Simulation summary

adsorbed CuI splitting into Cu* and I* on the Al-terminated θ-CuAl2 (001) facet precovered with 21.9 Cu per nm², slab area 1.46 × 10⁻¹⁴ cm² per cell by rev-vdW-DF2 (remark: the layer has a lower arrangement that the search missed; the barrier may be far too high, as the path may not begin at the reactant's lowest pose; the surface itself rearranges; counts from the reactant's rearranged layer; the top may be too high, as its layer is in a higher form than the reactant's; the layer is metastable) → TS Cu···I distance (bond cleavage) 3.46 Å, magnitude of the TS imaginary frequency with the slab atoms held fixed 20 cm^-1, q_ads(TS), net Bader charge -0.37 e, ZPE difference between transition state and initial state 0.00 eV